Calculated properties

CaMgAgGaSe₄ in I4̄ | MS2 (remark: doubtful: it includes the strain energy of another functional's geometry) | ΔE_mix vs. I4̄2m Mg₂AgGaSe₄ and I4̄2m Ca₂AgGaSe₄: -1.593 meV per atom
K2CdSnS4 in C2, I substituting for S (site 2 of 2), 25% I | GGA-PBEsol (remark: doubtful: the moment doesn't fit the electron count, so bands are partly filled on this k-mesh) | total magnetization of the cell: 0.842 μ_B | largest atomic spin magnetic moment: 0.159 μ_B
ZrSnS₃Se in C2/m, neutral vacant zirconium site (Va(Zr)), 24-atom cell, from the pure elements | HSE06 hybrid DFT (remark: doubtful: it includes the strain energy of another functional's geometry) | defect formation energy: 7.73 eV
Bi₂S₂Te in R3̄m, nanosheet, 3 layers | rVV10 | E_vac − E_VBM: 6.19 eV
CoPt2Cu in R3m | EAM (force field) | volume: 13.2 Å³ per atom
Nb₂RhAl₃ in P6₃/mmc, neutral vacant rhodium site (Va(Rh)), 36-atom cell | r2SCAN+D3(BJ)-ATM | average DOS within approximately ±0.4 eV of the Fermi level: 0.583 states/eV per atom
Mn₃Fe₈Si₅ in Pm3̄m, neutral silicon-on-iron antisite defect (Si(Fe)), 32-atom cell | optPBE-vdW | average DOS within approximately ±0.4 eV of the Fermi level: 0.640 states/eV per atom | spin polarization near the Fermi level: 76.14 % | total magnetization of the cell: 20 μ_B | largest atomic spin magnetic moment: 2.618 μ_B
Ga₅AlAs₄Sb₂ in Pmm2, neutral aluminum-on-arsenic antisite defect (Al(As)) (site 1 of 4), 24-atom cell | DFT-LDA | computed E_LUMO − E_HOMO: 0.000 eV
Ag₂Cr₂SiS₆ in C2/m, iodine-for-sulfur substitution (I(S)) (3-fold site), 1 in 18 | r2SCAN meta-GGA (remark: not the ground state) | energy of substitution: 1.05 eV
Ta₃ZnC₂ in P6₃/mmc, zirconium-for-tantalum substitution (Zr(Ta)) (6-fold site), 1 in 24 | GGA-PBEsol | average DOS within approximately ±0.4 eV of the Fermi level: 0.385 states/eV per atom
CsBrF₆ in R3̄m | GGA-PBEsol (remark: doubtful) | CBM effective mass: 2.92 mₑ
Hf₃Si₂ in P4/mbm, lutetium-for-hafnium substitution (Lu(Hf)) (4-fold site), 1 in 24 | GGA-PBEsol | average DOS within approximately ±0.4 eV of the Fermi level: 0.668 states/eV per atom